According to PBEsol, Hf at the Ni position in Al2NiO4 (#141) (1 in 4) (remark: doubtful) has a substitution energy of -4.9 eV.

According to PBEsol, Be substituting for Pd in Pd2In3 (P-3m1) (1 in 18) (remark: doubtful) has a substitution energy of 1.9 eV.

At the HSE06 level, Li at the Cu position (site 5 of 5) in AgCu7 (#10) (1 in 28) (remark: doubtful: it includes the strain energy of another functional's geometry) shows a substitution energy of -0.3 eV.

According to PET-OMat-S (machine-learned potential), Ge substituting for P in Zn2PN3 (Cmc21) (1 in 6) has a substitution energy of 2.2 eV.

At the PBEsol level, Te at the Se position (next to 2 Mo and 1 Sn) in a sheet of MoSe4Sn (1 in 24) shows a substitution energy of 0.5 eV.

At the LDA level, Pt at the Ru position in pyrite-type O2Ru (1 in 8) (remark: doubtful: it includes the strain energy of another functional's geometry) shows a substitution energy of 1.6 eV.

According to LDA, Hg at the Ga position (next to 3 As and 1 Se) in As3Ga5Se3 (#25) (1 in 30) (remark: doubtful: it includes the strain energy of another functional's geometry) has a substitution energy of 1.3 eV.

At the HSE06 level, In at the Cd position in Bi2CdRa2 (#15) (1 in 6) (remark: doubtful: it includes the strain energy of another functional's geometry) shows a substitution energy of 0.5 eV.

At the GAM level, Ti at the In position in CuAu-ordered CuInS2 (#115) (1 in 8) (remark: doubtful: it includes the strain energy of another functional's geometry) shows a substitution energy of -0.7 eV.

At the PBEsol level, Ba at the K position in GaHK (#12) (1 in 24) (remark: doubtful) shows a substitution energy of -0.6 eV.

At the MS-PBEl level, Ga substituting for In (6-fold site) in Ni2Ag2In5Bi (P3m1) (1 in 15) (remark: doubtful: it includes the strain energy of another functional's geometry) shows a substitution energy of -0.2 eV.

According to HSE06, Al substituting for Pt in 1T-PtSe2 (P-3m1) (1 in 9) (remark: doubtful: it includes the strain energy of another functional's geometry) has a substitution energy of -0.8 eV.

According to optB88-vdW, Re substituting for Pd (site 1 of 2) in D022 TaPd3 (I4/mmm) (1 in 27) (remark: doubtful: it includes the strain energy of another functional's geometry) has a substitution energy of 1.4 eV.

According to r2SCAN+rVV10, Sn at the Si position (site 2 of 3) in Ge2Si3 (#119) (1 in 18) (remark: doubtful: it includes the strain energy of another functional's geometry) has a substitution energy of 0.5 eV.

At the PBEsol level, Ge at the Si position (site 2 of 2) in BaSi2 (#166) (1 in 16) shows a substitution energy of -0.1 eV.

At the HSE06 level, Sc substituting for Ta in TaFe4Zn (F-43m) (1 in 4) (remark: doubtful) shows a substitution energy of -0.6 eV.

At the rMS-RPBEl level, Lu at the Ti position in C54 Si2Ti (#70) (1 in 12) (remark: doubtful: it includes the strain energy of another functional's geometry) shows a substitution energy of 1.5 eV.

According to optB88-vdW, P at the N position in BN (#216) (1 in 27) (remark: doubtful: it includes the strain energy of another functional's geometry) has a substitution energy of 7.3 eV.

At the PET-OMat-S (machine-learned potential) level, P at the S position (site 3 of 4) in HfS8TaZr2 (#12) (1 in 16) (remark: doubtful: it includes the strain energy of another functional's geometry) shows a substitution energy of 2.4 eV.

At the PBEsol level, Bi at the S position (site 2 of 3) in Ag3PS4 (#31) (1 in 16) shows a substitution energy of 1.9 eV.

According to PBEsol, Lu at the Sc position (14-fold site) in Rh4Sc3Zn (#166) (1 in 12) has a substitution energy of 0.3 eV.

According to HSE06, Cu at the Ga position in chalcopyrite AgGaSe2 (1 in 8) (remark: doubtful) has a substitution energy of 2.7 eV.

According to PET-OMat-S+D3(BJ) (machine-learned potential), Sn substituting for As (site 3 of 4) in InAl2As2Sb (P3m1) (1 in 12) has a substitution energy of 1.6 eV.

At the PET-OMat-S (machine-learned potential) level, Y at the Mg position in CdMg2O5Zn2 (#119) (1 in 10) shows a substitution energy of -1.7 eV.

According to PET-MAD-S 1.6 (machine-learned potential), Si at the Ge position (site 2 of 3) in Ge2Sc (#15) (1 in 32) has a substitution energy of 0.1 eV.

At the optPBE-vdW level, Sb at the Sn position (10-fold site) in AgPd2Sn4 (#166) (1 in 16) (remark: doubtful: it includes the strain energy of another functional's geometry) shows a substitution energy of 0.2 eV.

According to HSE06, vanadium at the P position (site 1 of 5) in BeP2 (#15) (1 in 16) has a substitution energy of 2.6 eV.

According to r2SCAN, Zr at the Mg position in chalcopyrite MgP2Si (1 in 10) has a substitution energy of 1.4 eV.

At the optB88-vdW level, Ca at the Sc position (site 2 of 2) in In3N8Sc4Y (#10) (1 in 12) (remark: doubtful: it includes the strain energy of another functional's geometry) shows a substitution energy of 2.7 eV.

According to rev-vdW-DF2, Ir substituting for Si in FeSi2 (P4/mmm) (1 in 16) (remark: doubtful: it includes the strain energy of another functional's geometry) has a substitution energy of 0.5 eV.

According to LDA, Ta at the Sn position in CaO3Sn (#62) (1 in 8) (remark: doubtful: it includes the strain energy of another functional's geometry) has a substitution energy of -4.1 eV.

According to PBEsol, Zn at the C position (2-fold site) in C3Mg2 (#58) (1 in 24) has a substitution energy of 4.5 eV.